Crystal; Space group; Theory; Mean atomic volume [Å3/atom]
orthorhombic AuAg₂Bi₂; No. 64; PET-OMAD-S (machine-learned potential); 22.5